Q: What does PBEsol+DMFT give for antiperovskite MgCo3C (Pm-3m)?
A: The maximum long-time d-shell magnetic moment in the paramagnetic phase is 0.348 μB and the max. instantaneous d moment is 1.423 μB.

Task: estimate the r²SCAN result for a substitutional Bi impurity at the Nb site (BiNb) in PbNbF6 (Fm-3m, No. 225) (1 in 4) (remark: doubtful: the cells may differ in a second way, such as a distortion that only some of them made, so their differences needn't come from the stated change).
Answer: substitution energy 1.6 eV

Q: What does GGA-PBEsol give for the (100) surface of MoRh2Co (I4/mmm) (3.8 Å film)?
A: The E_vac − EF is 4.8 eV.

Task: estimate the GGA-PBEsol result for Cs3RbCd4O2Se4 (P1).
Answer: volume per atom 28 Å³/atom

Q: What does GGA-PBEsol give for the (001) facet of CsAgCl2 (Cmcm, No. 63) (5.5 Å film)?
A: The ionization potential (IP) is 5.4 eV.

Task: estimate the LDA result for AgAl (Fd-3m, No. 227).
Answer: calculated band-gap energy 0.0 eV

Task: estimate the AM05 result for TiVNi2Si4 (I4/mmm, No. 139).
Answer: D(E) averaged from about 0.4 eV below to about 0.4 eV above EF 0.646 states/eV per atom

Q: What does r²SCAN+rVV10 give for the (001) facet of TaNi6Cu5 (P2/m, No. 10) (18.4 Å film)?
A: The E_vac − EF is 4.9 eV.